When C-site Mn in 3C-carborundum (space group No. 216) (defect charge +1, 2S = 2, off-center Mn (vacancy-interstitial-like geometry), n_def = 1×10²⁰ cm⁻³, BTE-RTA at 300 K, phonon-carrier scattering not included) is calculated with HSE06 (partly with r2SCAN force constants) + T-matrix and Boltzmann transport (remark: the same calculation in r2SCAN missed its lab check on dopants that give free carriers; the defect's scattering is probably a little low; leaves out scattering by the defect's spin or reorientation; may not be converged in the phonon mesh; from a small supercell, whose images affect the defect strongly), the ν at 50% cumulative κ_L is 1.9 THz and the mean free path below which phonons carry 50% of the heat is 4000 nm.
We ran PBEsol (partly with r2SCAN force constants) + T-matrix and Boltzmann transport on a Ge dopant on an Al site (Ge_Al) in wurtzite AlN (charge +1, no free-carrier scattering, 1e20 defects/cm³, 300 K, relaxation-time approximation) (remark: the same calculation in r2SCAN missed its lab check on dopants that give free carriers; the defect's scattering is probably a little low) and found that its ν at 50% cumulative κ_L is 3.7 THz and its mean free path below which phonons carry 50% of the heat is 310 nm.
When the Fe interstitial (Fe_i) in B1 MgO (charge +2, 4 unpaired electrons, no free-carrier scattering, 1e20 defects/cm³, 300 K, relaxation-time approximation) is calculated with HSE06 (partly with r2SCAN force constants) + T-matrix and Boltzmann transport (remark: the same calculation in r2SCAN missed its lab check on dopants that give free carriers; the defect's scattering is probably a little low; leaves out scattering by the defect's spin or reorientation), the ν at 50% cumulative κ_L is 6.3 THz and the mean free path below which phonons carry 50% of the heat is 21 nm.
We ran HSE06 (partly with r2SCAN force constants) + T-matrix and Boltzmann transport on the Mg interstitial (Mg_i) in corundum (Al2O3) (charge +2, no free-carrier scattering, 1e20 defects/cm³, 300 K, relaxation-time approximation) (remark: the same calculation in r2SCAN missed its lab check on dopants that give free carriers; the defect's scattering is probably a little low) and found that its ν at 50% cumulative κ_L is 4.1 THz and its mean free path below which phonons carry 50% of the heat is 65 nm.
We ran HSE06 (partly with r2SCAN force constants) + T-matrix and Boltzmann transport on substitutional Sc (Sc_C) in cubic diamond (C) (charge -1, no free-carrier scattering, 1e20 defects/cm³, 300 K, relaxation-time approximation) (remark: the same calculation in r2SCAN missed its lab check on dopants that give free carriers; may not be converged in the phonon mesh; from a small supercell, whose images affect the defect strongly) and found that its ν at 50% cumulative κ_L is 9.5 THz and its mean free path below which phonons carry 50% of the heat is 210 nm.
We ran HSE06 (partly with r2SCAN force constants) + T-matrix and Boltzmann transport on a Zr dopant on a Si site (Zr_Si) in beta-N4Si3 (space group P63/m) (neutral, 1e20 defects/cm³, 300 K, relaxation-time approximation) (remark: the same calculation in r2SCAN missed its lab check; may not be converged in the phonon mesh; this method makes the pure crystal's conductivity far too high) and found that its ν at 50% cumulative κ_L is 2.7 THz and its mean free path below which phonons carry 50% of the heat is 230 nm.
We ran HSE06 (partly with r2SCAN force constants) + T-matrix and Boltzmann transport on a Ge dopant on an In site (Ge_In) in zinc indium gallium oxide (ZnInGaO4) (space group R3m) (ordered model, charge +1, no free-carrier scattering, 1e20 defects/cm³, 300 K, relaxation-time approximation) (remark: the same calculation in r2SCAN missed its lab check on dopants that give free carriers; the defect's scattering is probably a little low; the real, disordered material conducts heat much less well) and found that its ν at 50% cumulative κ_L is 1.7 THz and its mean free path below which phonons carry 50% of the heat is 190 nm.
We ran HSE06 (partly with r2SCAN force constants) + T-matrix and Boltzmann transport on a Pb dopant on an In site (Pb_In) in zinc-blende InP (charge +1, no free-carrier scattering, 1e20 defects/cm³, 300 K, relaxation-time approximation) (remark: the same calculation in r2SCAN missed its lab check on dopants that give free carriers; the defect's scattering is probably a little low) and found that its ν at 50% cumulative κ_L is 1.2 THz and its mean free path below which phonons carry 50% of the heat is 350 nm.
We ran PBEsol (partly with r2SCAN force constants) + T-matrix and Boltzmann transport on Co on Ga's site in β-Ga2O3 (space group C2/m) (octahedral Ga site, neutral, 1e20 defects/cm³, 300 K, relaxation-time approximation) (remark: the same calculation in r2SCAN missed its lab check) and found that its ν at 50% cumulative κ_L is 2.2 THz and its mean free path below which phonons carry 50% of the heat is 77 nm.
When an In dopant on a Ga site (In_Ga) in hexagonal GaN (neutral, 1e20 defects/cm³, 300 K, relaxation-time approximation) is calculated with PBEsol (partly with r2SCAN force constants) + T-matrix and Boltzmann transport (remark: the same calculation in r2SCAN missed its lab check), the ν at 50% cumulative κ_L is 2.3 THz and the mean free path below which phonons carry 50% of the heat is 570 nm.